DFT results

Calculations on Zr substituting for Ti in L12 TiAl3 (space group Pm-3m) (1 in 8) with MACE-MPA-0 (machine-learned potential) yield a ΔE_sub of -0.23 eV.
Calculations on the (110) surface of NaBa2RuO6 (space group Fm-3m, No. 225) (5.8 Å film) with GGA-PBEsol yield a net spin moment of 0.10 μ_B/atom.
With HSE12, we obtain for the (100) surface of ordered In0.8Al0.2N (space group I-4m2, No. 119) (3.4 Å film) (remark: doubtful: the cells may differ in a second way, such as a distortion that only some of them made, so their differences needn't come from the stated change) a calculated minimum direct band gap of 2.271 eV.
Calculations on the (100) surface of Pd2Au8Al (space group C2/m, No. 12) (20.7 Å film) with HSE (remark: doubtful: it includes the strain energy of another functional's geometry) yield a specific surface energy of 1.21 J/m^2.
With MACE-MPA-0 (machine-learned potential), we obtain for CoNiAu2Sn8 (space group I4/mmm, No. 139) an average volume per atom of 23.4 Å3/atom.
Calculations on the (100) surface of TiNbGe2Si2 (space group C2, No. 5) (8.5 Å film) with r²SCAN yield a work function of 4.27 eV.
With r²SCAN, we obtain for the (001) surface of GdBiO4 (space group P2_1/c, No. 14) (11.6 Å film) a maximum site-projected spin moment of 6.913 μB.
Calculations on a neutral missing Ir atom in SrIrGe3 (space group I4mm, No. 107) (25-atom cell, from the pure elements) with HSE (remark: doubtful: it includes the strain energy of another functional's geometry) yield a formation enthalpy of 2.53 eV.
Calculations on P on the S site (site 1 of 3) in MoReS3Te (space group Pm, No. 6) (16.7% P) with LDA yield a density of states N(E) averaged over approximately E_F ± 0.4 eV of 0.455 states/eV per atom.
Calculations on a (11-20) film of ScVB4 (about 8 Å thick, with Ti for the outermost Sc) with HSE yield a work function of 5.09 eV.
With HSE, we obtain for the (11-20) surface of Hf4SbAsP2 (space group P-6m2, No. 187) (9.3 Å film) (remark: doubtful: it includes the strain energy of another functional's geometry) a specific surface energy of 1.73 J/m^2.
With LDA, we obtain for neutral Ga on the Te site (site 6 of 6) in a sheet of InGa2Te3 (36-atom cell, from the pure elements) (remark: doubtful: it includes the strain energy of another functional's geometry) a formation enthalpy of 2.88 eV.
With MACE-MPA-0 (machine-learned potential), we obtain for HfTiMoNi (space group F-43m, No. 216) a lowest zone-centre optic mode frequency (negative when imaginary) of 119.2 1/cm.
With HISS, we obtain for a (110) film of SrMnZrN3 (about 9 Å thick (on the ordered crystal's own axes)) a maximum site-projected spin moment of 2.969 μB.
With r²SCAN, we obtain for a neutral missing Ru atom (next to 6 Ru and 8 Ta) in Ta2Ru3 (space group I4/mmm, No. 139) (25-atom cell, Ru-rich) a formation enthalpy of 1.81 eV.
With r²SCAN, we obtain for the (11-20) surface of Sc4C2SbTe (space group P-6m2, No. 187) (8.6 Å film) a density of states N(E) averaged over approximately E_F ± 0.2 eV of 0.146 states/eV per atom.
Calculations on La2Mn2CGe2 (space group C2/m, No. 12) with MACE-MPA-0 (machine-learned potential) yield an enthalpy of formation of -0.55 eV per atom.
With HSE, we obtain for a (100) film of BaPt4Si4 (about 13 Å thick (on the ordered crystal's own axes)) a calculated bandgap of 0.00 eV.
With LDA, we obtain for the (110) surface of IrNi4 (space group I4/m, No. 87) (11.9 Å film) (remark: doubtful: it includes the strain energy of another functional's geometry) a specific surface energy of 3.21 J/m^2.
With HSE12, we obtain for neutral Ag on the K site in K2AgCoH6 (space group P-3m1, No. 164) (30-atom cell) a calculated max. energy gap near E_F of 3.496 eV and a calculated energy separation between the highest filled and lowest empty states of 3.496 eV.
With GGA-PBEsol, we obtain for Cl on the N site (next to 3 Hf and 3 Zr) in Hf3Zr4TiN8 (space group R-3m, No. 166) (1 in 16) a ΔE_sub of 4.79 eV.
Calculations on the (110) surface of Sr2OsH6 (space group Fm-3m) (5.3 Å film) with GGA-PBEsol yield an ionisation energy of 3.69 eV.
With PET-OMat-S (machine-learned potential), we obtain for TaW4Mo4 (space group I4/mmm) a Voigt–Reuss–Hill shear modulus of 124.3 GPa, a Young's modulus (Voigt–Reuss–Hill average) of 322.5 GPa, a C11 of 457.2 GPa, a C12 of 170.8 GPa, a C13 of 169.3 GPa and a C33 of 459.0 GPa.
Calculations on a neutral missing La atom (site 2 of 2) in LaAlGe (lanthanum aluminum germanide) (space group P6_3/mmc, No. 194) (48-atom cell) with r²SCAN+SOC yield a density of states N(E) averaged over approximately E_F ± 0.4 eV of 0.297 states/eV per atom.
Calculations on K4CdBi2 (space group R-3m, No. 166) with r²SCAN (remark: doubtful) yield a directionally averaged hole effective mass (harmonic mean) of 1.362 mₑ.
With N12, we obtain for neutral Co on the Ir site in Ta4IrCo (space group P4/mcc, No. 124) (24-atom cell, from the pure elements) (remark: doubtful: it includes the strain energy of another functional's geometry) a formation enthalpy of 0.45 eV.
With N12, we obtain for the (001) surface of Au4Al (space group P2_13, No. 198) (6.9 Å film) a calculated bandgap of 0.00 eV. As measured, bulk Au4Al (P213) has a band gap of 0 eV (a metal, no gap).
Calculations on the (101) surface of Y5PtAu4 (space group P4/mmm) (13.9 Å film) with HSE yield a work function of 3.35 eV.
Calculations on the (10-11) surface of Ag3Te (space group P6_3/mmc, No. 194) (10.6 Å film) with r²SCAN+SOC (remark: doubtful: it includes the strain energy of another functional's geometry) yield a specific surface energy of 0.19 J/m^2.
Calculations on Cd2SnGeP2As2 (space group C2, No. 5) with GGA-PBEsol yield a Voigt–Reuss–Hill shear modulus of 29.35 GPa, a Young's modulus (Voigt–Reuss–Hill average) of 76.17 GPa, a highest zone-center phonon frequency of the computed cell of 339.3 1/cm, an E_mix (ref. CdSnPAs and CdGePAs, both I212121) of 3.183 meV atom⁻¹, a Hill-averaged Poisson ratio of 0.298 and an aggregate compressional wave velocity V_P of 4.415 km/s.
With r²SCAN, we obtain for the (110) surface of Mn2Fe3Pd3Ni2 (space group P4mm, No. 99) (3.8 Å film) (remark: not the ground state) a specific surface energy of 1.79 J/m^2.
With HSE, we obtain for a neutral La-on-In antisite in La6In2O (space group Fm-3m) (36-atom cell) a density of states N(E) averaged over approximately E_F ± 0.4 eV of 0.818 states/eV per atom.